Compound, Space group, System, Method, Remark, Result
aqueous cleavage of the Ge-Ge bond of Ge(OGeH3)2(GeH3)-GeH3 (a cluster model of germanium under its native oxide) by HF, -, "3 further explicit waters, etchant at 1 mol/L, associative path", r²SCAN-D4/SMD//B3LYP-D4, "this method missed its lab check; no saddle was found, so a constrained structure stands in for it", "Gibbs energy of the second transition state relative to the separated reactants (Ge-Ge breaks, 25 °C) 121.4 kJ/mol"
MgZn7Se8, F-43m, "Sn on Se's site, an ordered alloy, on the 16e site with 4 Zn neighbours at a mean 2.47 Å", hybrid DFT (HSE06), a further charge may be stable, highest stable charge 4 e
"Ca-Ta co-doped m-HfO2 (P21/c), 3.12 cat% Ca and 6.25 cat% Ta", -, "stress-free, one quasi-random Hf29Ta2CaO64 cell", DFT (r2SCAN), not checked against measurements, shortest edge of the pseudocubic cell 5.113 Å; middle edge of the pseudocubic cell 5.182 Å; longest edge of the pseudocubic cell 5.293 Å
"1H-WS2 monolayer (free-standing) with two nearest-possible S vacancies on opposite faces, plus one P atom", -, -, transition-state theory on RPBE-D3(0) on r²SCAN+rVV10 geometries, "not checked against measurements; bonds of the sheet break open; only between two bound sites, not for getting free; leaving the opening costs more; rough, by a factor of ten or more; no tunnelling", "log10 of the rate of crossing the barrier through the sheet in s⁻¹ (from where it lands, 25 °C) -29.2; log10 of the rate of crossing the barrier through the sheet in s⁻¹ (from where it lands, 400 °C) -5.8"
a free-standing (100) film of 6 cation layers cut from rutile (P42/mnm) SnO2, -, "2×1 cell, with 3 HF taken up on each face per 30 Å² cell", one-shot HSE06 on r²SCAN+rVV10 orbitals and geometries, not checked against measurements; some molecules are loosely bound and turn easily; sensitive to the arrangement of H; the k-mesh can miss a band edge, ionisation energy (mean of both faces) 9.75 eV; electron affinity (mean of both faces) 6.41 eV; theoretical band gap (counting any surface states) 3.3 eV
monoclinic ZrO2, P21/c, "C on O's site next to Sc on Zr's site, charge 0, spin 1/2, on the O site with 3 Zr at a mean 2.09 Å, about C1 symmetry, nucleus: O with 1 C at 1.41 Å, 1 Sc at 2.12 Å and 2 Zr at 2.14 to 2.76 Å, 1.41 Å from the atom with the most spin", hybrid DFT (HSE06), this charge is never the stable one, isotropic ¹⁷O hyperfine coupling a -7.99 MHz; axial ¹⁷O hyperfine coupling b (A∥ = a + 2b) -14.9 MHz; quadrupole coupling eQVzz/h of ¹⁷O -7.76 MHz; field-gradient asymmetry η 0.76; net spin on the atom (in its Voronoi cell) 0.090 electrons; net s spin on the atom (in its PAW sphere) 0.001 electrons
bare amorphous Al2O3, -, "ligand transfer O* + TiF4 → O-TiF3* + F*, which hands F to a top Al atom (originally bonded to 3 O), 1.11 nm² cell", ωB97M-V//r²SCAN+rVV10, not checked against measurements; a higher saddle may lie on the way; includes a rearrangement of the surface; one patch of a glass that a learned potential made, reverse barrier 0.55 eV
the reaction SiH3Cl* → SiH2Cl* + H* on Ni-terminated δ-Ni2Si(100) (axes b < a < c) precovered with 2.9 PF3 per nm², -, 1.05 nm² cell, RPBE//rev-vdW-DF2, "the layer rearranges into a higher form than its reference, and a lower one may exist", reverse activation barrier from the separately adsorbed products 0.14 eV
monoclinic WO3, P21/c, point defect Pd_i, r²SCAN with HSE06 band edges, not converged with the cell's size; a lower state may be missing; a charge may not be stable; less sure for a partly filled d or f shell; the host's gap is unsure, transition level above valence band (+1/0) 3.02 eV; transition level below conduction band (+1/0) 0.09 eV
Cu(acac)2 adsorbed on Al-terminated θ-CuAl2(001) precovered with 15.9 Al per nm², -, "1.83 nm² cell, acac: acetylacetonate", optB88-vdW//rev-vdW-DF2, the same calculation in rev-vdW-DF2 missed its lab check on clean surfaces; a bond is so stretched that an adsorbate may be little more than its pieces; an adsorbed state may be short-lived; it may split as it lands; the surface itself rearranges; the clean surface was searched harder than the layer, change in adsorption energy from the clean surface (positive if weaker) 0.43 eV
amorphous Al2O3 on amorphous In3GaZn2O8, -, O atom (bonded to 1 Zn at 1.95 Å and 2 In at 2.07 Å; 5.7 Å from the defect's centre; 6.8 Å into the amorphous In3GaZn2O8 from the interface) at an O vacancy (charge 0; 6.8 Å into the amorphous In3GaZn2O8 from the interface) in a stack, HSE06 ΔSCF, atoms' shifts narrowly missed their lab check; one small model of the interface; includes a wider rearrangement of the stack; atoms move off their sites, core-level O 1s binding-energy shift (relative to the same atom without the defect) -0.22 eV
bare (101) surface of anatase TiO2, -, "N atom (in C6H14N; bonded to 2 C, and to Ti of the surface) of the adsorbed product of the step SiH3* → SiH2* + H* (earlier: SiH3(NiPr2) dissociates at its bond to NiPr2), coverage 0.86 per nm²", r²SCAN on r²SCAN+rVV10 geometries, the product may have lower forms, "Bader charge of N (ground state) -1.17 e; Bader charge of N (with the core hole, counting its charge) -1.16 e; adsorbate's gain of Bader electrons with the core hole (which overstates the charge transfer) 0.47"
SiO2 on polar 4H-SiC surfaces, -, C atom (bonded to 4 Si at 1.86 to 1.93 Å; 2.1 Å from the defect's centre; 6.3 Å into the 4H-SiC from the interface at the Si face (0001) of 4H-SiC) at a Si vacancy (charge -2; 5.8 Å into the 4H-SiC from the interface at the Si face (0001) of 4H-SiC) in a stack, HSE06 ΔSCF, atoms' shifts narrowly missed their lab check; one small model of the interface, core-level C 1s binding-energy shift (relative to the mean line inside the 4H-SiC without the defect) -1.29 eV
B diffusion along the Σ17 (530)[001] symmetric tilt grain boundary in bcc Mo, -, -, RPBE, the same calculation in r2SCAN missed its lab check, energy of the substitutional B above the most stable state of B there 1.56 eV; energy of the interstitial B above the most stable state of B there 0.00 eV
amorphous SiO2 between Mo(110) electrodes with 1.8 more O per nm², -, "Mo atom (bonded to 1 Ti at 2.59 Å, 10 Mo at 2.61 to 3.20 Å and 1 Si at 2.88 Å; bonded to the added Ti; in the electrode's outer plane) at Ti on Si's site (2.5 Å into the amorphous SiO2 from the electrode's outer plane) in a stack", PBEsol ΔSCF on r²SCAN geometries, "atoms' shifts narrowly missed their lab check; one small model of the interface; the stack has a lower, rebuilt form; includes a wider rearrangement of the stack", "core-level Mo 3d5/2 binding energy (from the Fermi level, calibrated to one measured line) 227.79 eV; core-level Mo 3d binding-energy shift (relative to the mean line inside the electrode without the defect) -0.34 eV; initial-state part of the Mo 3d shift (relative to the mean line inside the electrode without the defect) -0.32 eV; final-state (screening) part of the Mo 3d shift (relative to the mean line inside the electrode without the defect) -0.02 eV"
cubic W, Pm-3n, "vacancy-assisted gallium migration, on W's site, paired with a vacancy of W", DFT (r2SCAN), this method missed its lab check on differences between solutes, activation energy of diffusion with equilibrium vacancies 6.53 eV; activation energy of diffusion at a fixed vacancy concentration 2.76 eV
polar orthorhombic (Pca21) Hf0.5Zr0.5O2 with N on 3.12% of the anion sites and compensating vacancies on 1.56% of the O sites, -, "(001) film at 0% biaxial strain, one quasi-random Hf16Zr16O61N2 cell, uniform polarization reversal with oxygen crossing the cation planes, through Pbcm", HSE06 on r²SCAN+rVV10 geometries, not checked against measurements, switching barrier 195.9 meV per formula unit
"acetic acid adsorbed on fluorinated bixbyite In2O3(111), with 10.1 F per nm²", -, "coverage 0.56 per nm², intact", r²SCAN+rVV10, not checked against measurements; one of several forms of this termination, adsorption energy (negative if bound) -1.64 eV
Zn_Al defect near the interface between amorphous Al2O3 and the amorphous InGaZn4O7 beneath it, -, "5.1 Å into the amorphous Al2O3 from interface 2, at a site bonded to 5 O", DFT (r2SCAN), one site in one model; shallow levels aren't counted, stable charge with the Fermi level at the VBM of amorphous InGaZn4O7 0.00 e; stable charge with the Fermi level at the CBM of amorphous InGaZn4O7 -1 e
amorphous SiO2 surface with an F coverage of 4.1 nm⁻², -, "ligand transfer F* + HI → I* + HF, which hands I to a top Si atom (originally bonded to 3 O and 1 F), 1.45 nm² cell", transition-state theory on HSE06-D3(BJ)//r²SCAN+rVV10, "r2SCAN+rVV10 missed its lab check on barriers; one patch of a glass that a learned potential made; the surface is metastable, as it has a lower form", "log10 of the rate of crossing the barrier in s⁻¹ (from the gas at 1 Torr, per free site, 150 °C) -17.2; log10 of the rate of crossing the barrier in s⁻¹ (from the gas at 1 Torr, per free site, 250 °C) -13.5; log10 of the rate of crossing the barrier in s⁻¹ (from the gas at 1 Torr, per free site, 350 °C) -10.9; log10 of the rate constant of crossing the barrier in s⁻¹ (from the adsorbed state, 150 °C) -11.8; log10 of the rate constant of crossing the barrier in s⁻¹ (from the adsorbed state, 250 °C) -7.3; log10 of the rate constant of crossing the barrier in s⁻¹ (from the adsorbed state, 350 °C) -4.3"
Ru(C6H6)(tmm) adsorbed on Ru(0001) precovered with 3.1 tmm per nm², -, "1.59 nm² cell, tmm: trimethylenemethane", RPBE//rev-vdW-DF2, the same calculation in rev-vdW-DF2 missed its lab check on clean surfaces, adsorption energy (negative if bound) 0.33 eV
protolytic elimination of HF from GaF3 + PH3 to form Ga(PH2)F2 in the gas phase, -, -, ωB97M-V//ωB97X-D3(BJ), -, reaction enthalpy at 298 K 9.5 kJ/mol; Gibbs energy of reaction at 100 °C and 1 bar 6.1 kJ/mol; Gibbs energy of reaction at 200 °C and 1 bar 5.1 kJ/mol; Gibbs energy of reaction at 300 °C and 1 bar 4.0 kJ/mol; Gibbs energy of reaction at 400 °C and 1 bar 2.7 kJ/mol
H interstitial near the SiO2–Si(111) interface, -, "5.2 Å into the amorphous SiO2 from interface 1, bonded to 1 H at charge +1, bonded to 1 H at charge -1", hybrid DFT (HSE06), one site in one model; its rebonding leaves an atom further out short of a bond; the defect moves or rebonds away from this site, "net spin moment (charge state 0) 1 μB; length of the H atom's shortest bond, to H (charge state 0) 0.743 Å; intrinsic atomic orbital (IAO) charge of the H atom (charge state 0) 0.01 e; largest Hirshfeld spin of one atom, on Si (charge state 0) 0.56 μB"
heavily doped β-Ga2O3 (C2/m) in which Y occupies 1.67% of the Ga positions (N_Y = 6.3×10²⁰ cm⁻³), -, "periodic array of neutral dopants, site beside 6 O, at the undoped r2SCAN lattice, no spin-orbit coupling", DFT (r2SCAN), not checked against measurements, number of free carriers per dopant in the host's bands 0.00